r2SCAN predicts that HfIr5Ga2 in P4/mmm has a calculated density of 18.21 g/cm³, a formation energy with respect to competing phases of -3 meV atom⁻¹, a cohesive energy (E_coh) of 6.61 eV atom⁻¹ and a total density of states (TDOS) at EF of 0.29 per eV per atom.
r2SCAN predicts that Al₃S₄Cl in C2, no. 5 has a calculated density of 2.24 g/cm³, a formation energy with respect to competing phases of 58 meV atom⁻¹ and a cohesive energy (E_coh) of 4.27 eV atom⁻¹.
HSEsol predicts that CaBeC in P4/nmm, no. 129 has an enthalpy of formation of -0.1 eV atom⁻¹.
r2SCAN gives the (110) surface of Ru3Al2Si in Cmmm an electron work function of 4.3 eV.
r2SCAN predicts that Hf₂Nb₂C₃As₂ in R3̄m, no. 166 has a calculated density of 9.36 g/cm³, a formation energy with respect to competing phases of 132 meV atom⁻¹, a cohesive energy (E_coh) of 6.74 eV atom⁻¹ and a total density of states (TDOS) at EF of 0.28 per eV per atom.
r2SCAN predicts that the Th₃Si₄ (101) surface in Immm, no. 71 has a surface energy of 1.1 J m⁻².
r²SCANh gives Nb₃Ir₂PtAl₂Sb in I4̄m2, no. 119 an enthalpy of formation of -0.8 eV atom⁻¹.
r2SCAN predicts that the Bi₂PtO₄ (100) surface in P4/ncc, no. 130 has an electron work function of 5.5 eV.
r2SCAN predicts that Ba2Pa2O7 in Fd-3m has a volume of 18 Å³/atom.
r²SCAN+rVV10 gives Cu2TeSe2 in C2 a bulk modulus K of 68 GPa.
r2SCAN gives the TaNbBC (111) surface in Cmcm, no. 63 a r2SCAN molecular adsorption energy of H₂O of -1.04 eV.
r2SCAN predicts that Cr₄C₃ in C2/m, no. 12 has a largest atomic magnetic moment of 1.77 Bohr magnetons, a magnetisation μ0M of 0.00 T, an absolute value of the spin polarization at EF of 0.00 % and an energy change from FM to the most stable non-FM ordering of -84 meV per magnetic atom.
r²SCAN+rVV10 predicts that AsO (arsenic monoxide) in P3m1, no. 156 has a bulk modulus K of 8 GPa.
r2SCAN predicts that RbKBa₅Nb₈O₂₆ in Imm2, no. 44 has an enthalpy of formation of -3.0 eV atom⁻¹.
HSEsol predicts that BiIn31Sn8S32 in R3 has an enthalpy of formation of -0.6 eV atom⁻¹.
the study of doping limits (r²SCAN, against HSE06's band edges) predicts that cubic cadmium selenide in F4̄3m, no. 216 has a p-type pinning energy relative to the VBM of -0.16 eV and an n-type dopability limit below the conduction-band minimum (CBM) of -1.00 eV.
HSE06 (on a learned potential's structures, which DFT didn't relax again where its forces were small, with any size correction from that potential's own relaxations, and in HSE06's lattice) predicts that AlWO₄ in C2/m, no. 12 (ion: O, by: vacancy, directions: 1) (remark: here with no correction for the supercell's size) has an activation energy for oxygen migration by the vacancy mechanism along the most favourable path, calculated with HSE06 of 1.29 eV.
r2SCAN predicts that the ZrCrSi (001) surface in P4/nmm, no. 129 has a surface energy of 2.0 J m⁻².
r2SCAN predicts that Hf₃Pb₂C₂ in C2/m, no. 12 has a bulk modulus K of 82 GPa.
r²SCAN+rVV10 gives Cs₆SbTe₅O₁₁F₇ in P1̄, no. 2 a STH binding energy of 1.51 eV and a hole polaron level above the VBM of 3.28 eV.
r2SCAN gives Ba₆Ge₂O in P2₁/c, no. 14 a calculated band gap of 0.2 eV.
r2SCAN gives CoNiGe in P63/mmc a volume of 12 Å³/atom.
r2SCAN predicts that MgCu4Sn-type NdMgNi₄ has a volume of 14 Å³/atom.
r2SCAN predicts that the MnPd₁₅S₁₆ (221̄) surface in C2/m, no. 12 has an electron work function of 5.1 eV.